| Crystal | Space group | System | Method | Remark | Result |
|---|---|---|---|---|---|
| 2H-molybdenum disulfide | - | platinum dopant on a molybdenum site | DFT-HSE06 | - | emission bandwidth at room temperature for electron capture by a center of charge 0 0.22 eV |
| ZnInGaO$_4$ (indium gallium zinc oxide) | R3m | calcium dopant on an indium site | DD-RSH-CAM | a lower state may be missing; this method missed its lab check on levels | emission bandwidth at room temperature for electron capture by a center of charge 0 0.67 eV |
| ordered Hf$_{0.5}$Zr$_{0.5}$O$_2$ | P2$_1$ | fluorine dopant on an oxygen site, ordered alloy, 2a site coordinated by 2 Zr, 1 Hf and 1 O at an average distance of 2.21 Å | DD-RSH-CAM | a charge may not be stable; this method missed its lab check on levels | PL band width W(300 K) for hole capture by the 0 state 0.67 eV |
| yttrium aluminum nitride (YAl$_3$N$_4$) | Cm | iron dopant on an yttrium site, alloy with an ordered atomic arrangement | DFT-HSE06 | this method missed its lab check on levels | PL band width W(300 K) for hole capture by the -1 state 0.57 eV |